Crystal; System; Method; Remark; Result
Σ3 [1-10] tilt ATGB in fcc Cu with (7 7 -11) and (-5 -5 13) terminating planes; -; RPBE; "not checked against measurements; a lower structure may exist"; work of separation (W_sep) 2.05 J m-2
β-Sn (413) twin boundary; -; DFT (r2SCAN); "not checked against measurements; r2SCAN puts another bulk phase lower; a lower structure may exist; the work of separation may be too high; may depend on the cell's size"; work of separation (W_sep) 0.79 J m-2
the Σ5 (310)[001] symmetric tilt grain boundary in C11b WSi2; -; RPBE; not checked against measurements; work of separation (W_sep) 3.36 J m-2
(20-23)[1-210] symmetric tilt grain boundary in hcp Ti; -; RPBE; not checked against measurements; work of separation (W_sep) 2.97 J m-2
Σ77 (645)[11-2] symmetric tilt grain boundary in bcc W; -; DFT (PBEsol); not checked against measurements; work of separation (W_sep) 5.34 J m-2
the Σ43 (335)[1-10] symmetric tilt grain boundary in CsCl-type RuAl; -; DFT (r2SCAN); "not checked against measurements; may depend on the cell's size"; work of separation (W_sep) 4.24 J m-2
Ru(0001)/S/Ru(0001) sandwich (hcp Ru, 3.5 S atoms per nm²); bottom-to-top order, close-packed directions parallel; DFT (PBEsol); "the same calculation in r2SCAN missed its lab check; an idealized interface; the parted faces rebuild"; interface-stack work of separation, weakest plane 4.66 J m-2
(41-54) twin boundary of WC-structured TaN; -; DFT (PBEsol); "not checked against measurements; a lower structure may exist; the cut leaves faces that lie above the crystal's plain ones"; work of separation (W_sep) 3.90 J m-2
CsCl-type IrAl(110) / N (7.9 atoms/nm²) / CsCl-type IrAl(110) stack; bottom-to-top order, close-packed directions parallel; RPBE; "the same calculation in r2SCAN missed its lab check; an idealized interface; the parted faces rebuild; a lower structure may exist"; interface-stack work of separation, weakest plane 1.94 J m-2
FeB-type TiSi(010) / O (3.1 atoms/nm²) / FeB-type TiSi(010) stack; bottom-to-top order, close-packed directions parallel; DFT (PBEsol); "the same calculation in r2SCAN missed its lab check; an idealized interface; the parted faces rebuild; a lower structure may exist"; interface-stack work of separation, weakest plane 3.08 J m-2
Σ37 (610)[001] symmetric tilt grain boundary in CsCl-type NiAl; -; DFT (r2SCAN); not checked against measurements; work of separation (W_sep) 3.81 J m-2
the (221)[1-10] symmetric tilt grain boundary in C11b MoSi2; -; DFT (r2SCAN); not checked against measurements; work of separation (W_sep) 3.06 J m-2
the Σ39 (111) twist grain boundary in fcc Ir; -; DFT (r2SCAN); not checked against measurements; work of separation (W_sep) 4.16 J m-2
(31-43) twin boundary in hcp Hf; -; DFT (PBEsol); "not checked against measurements; may depend on the cell's size; the boundary is a wide layer"; work of separation (W_sep) 3.33 J m-2
Σ3 [1-10] (11-1)_1/(-1-15)_2 asymmetric tilt boundary in a bcc Nb bicrystal; -; DFT (PBEsol); "not checked against measurements; the work of separation may be too high"; work of separation (W_sep) 4.81 J m-2
Σ83 (119)[1-10] symmetric tilt grain boundary in rock-salt TaC; -; RPBE; not checked against measurements; work of separation (W_sep) 1.68 J m-2
the Σ3 (22-1)/(001)[1-10] asymmetric tilt grain boundary in L12 Al3Sc; -; DFT (r2SCAN); not checked against measurements; work of separation (W_sep) 2.15 J m-2
Σ5(430)/(100)[001] asymmetric tilt GB in fcc Ag; -; RPBE; "not checked against measurements; the cut leaves faces that lie above the crystal's plain ones"; work of separation (W_sep) 0.96 J m-2
the fcc Rh(111) / 7.1 B atoms per nm² / fcc Rh(111) junction; listed from the bottom up, close-packed rows parallel, the two leads twinned; RPBE; "the same calculation in r2SCAN missed its lab check; an idealized interface"; interface-stack work of separation, weakest plane 3.27 J m-2
Σ5 (210)[001] symmetric tilt grain boundary in θ-CuAl2; -; DFT (r2SCAN); not checked against measurements; work of separation (W_sep) 2.13 J m-2
Σ11(113)[1-10] STGB in bcc Fe; -; DFT (r2SCAN); "not checked against measurements; r2SCAN probably overstates its magnetism"; work of separation (W_sep) 3.80 J m-2
Σ3 [1-10] tilt ATGB in fcc Al with (11-1) and (-1-15) terminating planes; -; DFT (PBEsol); "not checked against measurements; the work of separation may be too high"; work of separation (W_sep) 1.69 J m-2
the Σ3 (112)[1-10] symmetric tilt grain boundary in bcc Mo; -; DFT (PBEsol); not checked against measurements; work of separation (W_sep) 5.94 J m-2
(110) twin boundary of MnP-structured NiSi; -; DFT (r2SCAN); not checked against measurements; work of separation (W_sep) 3.24 J m-2
Σ3 (112)[1-10] symmetric tilt grain boundary in rock-salt MgO; -; DFT (PBEsol); not checked against measurements; work of separation (W_sep) 3.06 J m-2
(-211) twin boundary in the monoclinic phase of ZrO2; -; hybrid DFT (HSE06); "not checked against measurements; a lower structure may exist"; work of separation (W_sep) 1.28 J m-2
the Σ87 (11 -7 2)[11-2] symmetric tilt grain boundary in bcc Ta; -; RPBE; "not checked against measurements; may depend on the cell's size"; work of separation (W_sep) 3.46 J m-2
the bcc Mo(110) / 28.3 O atoms per nm² / bcc W(110) junction; listed from the bottom up, strained by up to 0.3%, close-packed rows parallel; RPBE; "the same calculation in r2SCAN missed its lab check; an idealized interface; the parted faces rebuild"; interface-stack work of separation, weakest plane 0.25 J m-2
Σ3 (10-10) twin boundary in corundum Al2O3; -; DFT (PBEsol); not checked against measurements; work of separation (W_sep) 4.36 J m-2
Σ75 (7-51)[11-2] symmetric tilt grain boundary in fluorite NiSi2; -; RPBE; "not checked against measurements; a lower structure may exist; the cut leaves faces that lie above the crystal's plain ones; may depend on the cell's size"; work of separation (W_sep) 1.34 J m-2
CSL Σ5 symmetric tilt grain boundary on (210), tilt axis [001], in fcc Au; -; DFT (PBEsol); not checked against measurements; work of separation (W_sep) 1.88 J m-2
(103) twin boundary in the monoclinic phase of HfO2; -; DFT (PBEsol); "not checked against measurements; a lower structure may exist; may depend on the cell's size"; work of separation (W_sep) 2.03 J m-2